LAK on r2SCAN geometries gives a Ga atom (bonded to 4 O at 1.83 to 1.88 Å) (the lower in coupling of 2 such) in amorphous In-Ga oxide (In:Ga = 1:1) (defect-free, quenched sample 6) (remark: such values missed their lab check; a learned potential made the glass) a quadrupole coupling C_Q of ⁷¹Ga of 21.9 MHz.
ωB97M-V/SMD//B3LYP-D4 gives the H3O⁺-assisted cleavage of the Si–N bond of Si(OH)3-NHSi(OH)3 (a Si3N4 model cluster) by H3PO4 in water (reactants plus 3 explicit H2O, preformed etchant complex conc. 1 M, associative mechanism) (remark: this method missed its lab check; the change with temperature is unreliable; ωB97M-V's Si-N barriers are far below those from measured etch rates) a Gibbs energy barrier at 80 °C (largest rise from the reactants or any minimum reached first) of 65.7 kJ/mol, a log10 of the Eyring rate per bond in s⁻¹ (80 °C, 1 mol/L of preassociated etchant) of 3.1, a Gibbs energy barrier at 160 °C (largest rise from the reactants or any minimum reached first) of 85.9 kJ/mol and a log10 of the Eyring rate per bond in s⁻¹ (160 °C, 1 mol/L of preassociated etchant) of 2.6.